Calculated properties

- chromium thorium selenide (CrThSe3) in Pnma, No. 62: r2SCAN density 7.26 g/cm³, energy above competing phases 3 meV/atom, cohesive energy 4.92 eV/atom